Computed values

Crystal, System, Method, Remark, "log10 of net reaction events per site per second at 150 °C, disregarding competing reactions", "log10 of net reaction events per site per second at 250 °C, disregarding competing reactions", "log10 of net reaction events per site per second at 350 °C, disregarding competing reactions", "log10 of net reaction events per site per second at 450 °C, disregarding competing reactions"
"OH-covered m-HfO₂(1̄11) (terminal hydroxyls: 2.3 nm⁻², bridging hydroxyls: 2.3 nm⁻²)", "reaction Mo(CO)6 → MoC6O6* (in which the surface's O-H bond parts), 10 Pa gas pressure, 1.31 nm² cell", transition-state theory on r2SCAN+rVV10, "this method missed its lab check on sticking probabilities; the product can fall back, so it assumes a further step that takes 1 s", -2.1, -4.6, -6.3, -7.5